With r²SCAN, we obtain for SnGe (F-43m, no. 216) (under 4 GPa pressure) (remark: doubtful: so small a gap may close between the k-points) a calculated band gap of 0.09 eV.